First-principles data

Crystal & Method & First level above the valence edge [eV] & Last level's depth under the conduction edge [eV] & Log10 of the dark current [A/cm²] \\
\hline
tellurium in a 4-micron silicon layer with a doping density of 5×10^14 cm^-3 & VASP (PBE, one k-point) & 0.506 & 0.382 & -16.5 \\